formula	space group	theory	formation energy [eV per atom]
rhombohedral Rb<sub>2</sub>SrSe<sub>2</sub>O<sub>8</sub>	#166	r2SCAN meta-GGA	-1.70